Task: estimate the r2SCAN result for an isolated Cu solute atom in RhNb2Hf2 (space group I4/mmm).
Answer: solution energy of Cu -0.41 eV, E_sol(Cu) at the solubility limit 0.05 eV, Cu-induced volume change per dopant atom -0.1 Å3 and change in heat of solution ΔH_sol on going from the elemental reference to saturation 0.46 eV

Q: What does r2SCAN give for a dilute Cu solute in ZrTi4N (space group C2/c)?
A: The solution energy of Cu is 0.31 eV, the E_sol(Cu) at the solubility limit is 0.66 eV, the Cu-induced volume change per dopant atom is -9.8 Å3 and the change in heat of solution ΔH_sol on going from the elemental reference to saturation is 0.35 eV.

Task: estimate the r2SCAN result for an isolated Cu solute atom in W3Ta5 (space group P4/mmm).
Answer: solution energy of Cu 0.38 eV, E_sol(Cu) at the solubility limit 0.38 eV, Cu-induced volume change per dopant atom -3.0 Å3 and change in heat of solution ΔH_sol on going from the elemental reference to saturation 0.00 eV

Task: estimate the r2SCAN result for an isolated Cu solute atom in beta-Ta (space group P42/mnm).
Answer: solution energy of Cu 0.29 eV, E_sol(Cu) at the solubility limit 0.29 eV, Cu-induced volume change per dopant atom -7.6 Å3 and change in heat of solution ΔH_sol on going from the elemental reference to saturation 0.00 eV

Task: estimate the r2SCAN result for an isolated Cu solute atom in TiScN2 (space group R-3m).
Answer: solution energy of Cu 1.76 eV, E_sol(Cu) at the solubility limit 1.76 eV, Cu-induced volume change per dopant atom -1.7 Å3 and change in heat of solution ΔH_sol on going from the elemental reference to saturation 0.00 eV

Task: estimate the r2SCAN result for an isolated Cu solute atom in Hf5Si4 (space group P41212).
Answer: solution energy of Cu 0.88 eV, E_sol(Cu) at the solubility limit 1.17 eV, Cu-induced volume change per dopant atom 1.2 Å3 and change in heat of solution ΔH_sol on going from the elemental reference to saturation 0.28 eV

Task: estimate the r2SCAN result for an isolated Cu solute atom in Cr2B (space group I4/mcm).
Answer: solution energy of Cu 1.20 eV, E_sol(Cu) at the solubility limit 1.20 eV, Cu-induced volume change per dopant atom 0.5 Å3 and change in heat of solution ΔH_sol on going from the elemental reference to saturation 0.00 eV

Q: What does r2SCAN give for an isolated Cu solute atom in A15 Nb3Si?
A: The solution energy of Cu is 0.15 eV, the E_sol(Cu) at the solubility limit is 0.18 eV, the Cu-induced volume change per dopant atom is 0.9 Å3 and the change in heat of solution ΔH_sol on going from the elemental reference to saturation is 0.03 eV.